crystal, space group, case, measured, functional, remark, result
Cu₃Sn, "I4/mmm, tetragonal", -, -, PBEsol, without LO-TO splitting, highest Γ-point phonon frequency 208 cm^-1
CrRh₄CuGa₂, "P4/mmm, tetragonal", at 10 GPa, -, PBEsol, -, mean atomic volume 12.6 A^3/atom
NaGaH4, F-43m, -, -, RPA@r2SCAN, -, enthalpy of formation -0.06 eV per atom
K₃Ta₂BiO₉, "P3̄m1, trigonal", +2.25% biaxial strain in the (0001) plane, -, r²SCAN, -, calculated E_g 1.56 eV
FrKI₂, "R3̄m, rhombohedral", -3% biaxial strain in the (0001) plane, -, PBEsol, -, static dielectric constant 5.6
TaNb₃As₂P₂, "Cm, monoclinic", -1.2% biaxial strain in the (001) plane, -, r²SCAN, -, minimum optical phonon frequency ω_min at the Γ point (imaginary modes negative) 137.5 cm^-1
Ti₄CuAg, "P4/mmm, tetragonal", -, -, PBEsol+DMFT, -, largest persistent d-electron local moment in the paramagnet 0.107 μ_B; max. instantaneous d moment 1.684 μ_B; m*/m_band 1.156
AgGaGeSe₄, "I4̄, tetragonal", +2.4% uniaxial strain along [100], -, SCAN+rVV10, -, strain-induced change in total energy 1.549 meV atom⁻¹; uniaxial stress (tension positive) 0.818 GPa
V₃Zn, "Cmmm, orthorhombic", -, -, r²SCAN, -, electron-phonon interaction constant lambda 0.642; electronic MFP λ_e (T = 300 K) 3.261 nm
PdTeO₃, "P2₁/m, monoclinic", +1% biaxial strain in the (001) plane, -, HSE06, -, calculated E_g 2.17 eV
Hf₂TaC₃, "I4/mmm, tetragonal", -, -, PBEsol, -, in-plane ρλ product 12.95 10⁻¹⁶ Ω m²; out-of-plane (c-axis) ρλ product 12.04 10⁻¹⁶ Ω m²; isotropic Poisson ratio (VRH) 0.191; polycrystalline longitudinal sound velocity 6.495 km/s; polycrystalline transverse sound velocity 4.014 km/s; Debye characteristic temperature from elastic data 580.0 K
SrVF₆, "R3̄m, rhombohedral", -1% biaxial strain in the (11-20) plane, -, SevenNet-l3i5+D3(BJ) (machine-learned potential), -, strain-induced change in total energy 0.675 meV atom⁻¹; avg. in-plane stress (+ = tension) -0.844 GPa
A15 Cr₃Pt, -, at 1.5 GPa, -, HSE06, "doubtful: the run may have ended in a false, metastable or unconverged electronic or spin state", minimum optical phonon frequency ω_min at the Γ point (imaginary modes negative) -391.9 cm^-1
PtNiTe₄, "P2/m, monoclinic", -, -, rVV10, -, B_0 53 GPa
LaLuSe₃, "Pnma, orthorhombic", -, -, r²SCAN, -, orientationally averaged effective hole mass (harmonic average) 0.421 m_e
ScHfSbO₆, "P312, trigonal", -, -, DD-r2SCANH+SOC, -, calculated E_g 5.92 eV
diphosphorus trisulfide (P₂S₃), "Pnma, orthorhombic", -, P2S3 (phase not stated): formation enthalpy -19.2 kcal/mol (relative to white phosphorus), HSE06+D3(BJ), -, enthalpy of formation -0.14 eV per atom
bcc tantalum metal, -, "+2.4% uniaxial strain along [111], other dimensions held", "unstrained Ta (Im-3m): resistivity 12.45 μΩ cm (293 K), electron–phonon coupling constant 0.68 (tunnelling); unstrained Ta (bcc, Im-3m): resistivity 13.1 μΩ cm", r²SCAN, -, "ρ_ph(300 K) in the ab plane 16.47 uOhm cm; ρ_c (phonon-limited, 300 K) 16.33 uOhm cm; electron-phonon interaction constant lambda 1.094; electronic MFP λ_e (T = 300 K) 3.023 nm"
AuRh, P-6m2, on the lattice of IrRh, -, r²SCAN, -, average nearest-neighbor distance ⟨d_NN⟩ 2.695 Å; average Au-site bond length (12 nearest neighbors) 2.705 Å
SnCu, "Cmcm, orthorhombic", -, -, WC, -, density of states within about 0.2 eV of the Fermi energy 0.337 states/eV per atom; Fermi-surface average of v_F 10.87 10⁵ m/s
beta-sodium azide, -, started as R-3m, -, WC, -, calculated smallest valence-to-conduction band gap at the same k-point 4.493 eV
Ge₆SiO₈, "F4̄3m, cubic", -, -, WC, doubtful, orientationally averaged effective hole mass (harmonic average) 4.087 m_e
Rb₂KAu₃Bi₂, "R3̄m, rhombohedral", at 2 GPa, -, PBEsol, doubtful, static dielectric constant 21.1
YSH, P63/mmc, -2% biaxial strain in the (11-20) plane, -, PBEsol, without LO-TO splitting, highest Γ-point phonon frequency 1276 cm^-1